Calculated properties

At the r2SCAN level, Ga2GeO5 (space group C2/c, #15) shows an avg. 1NN shell distance (Ga site) of 2.146 Å.

At the PBEsol level, Ca3MgGa16 (space group Pm, #6) shows an avg. 1NN shell distance (Ga site) of 2.611 Å.

At the HSE06 level, CaGa2SiO6 (space group Cc) shows an avg. 1NN shell distance (Ga site) of 1.942 Å.

According to r2SCAN, Ga4AlN3As2 (space group Cm, #8) has an avg. 1NN shell distance (Ga site) of 2.020 Å.

At the r2SCAN level, Ga3BN3P (space group Cm, #8) (remark: doubtful: the result may have an error that comes from the set-up or the analysis) shows an avg. 1NN shell distance (Ga site) of 1.988 Å.

At the r2SCAN level, Ga5C3N (space group P63mc) (remark: doubtful: the result may have an error that comes from the set-up or the analysis) shows an avg. 1NN shell distance (Ga site) of 2.011 Å.

At the r²SCAN+D3(BJ) level, Ga2STe2 (space group C2/m, #12) shows an avg. 1NN shell distance (Ga site) of 2.207 Å.

At the r2SCAN level, La4Zn4InGa3 (space group Pm) shows an avg. 1NN shell distance (Ga site) of 3.023 Å.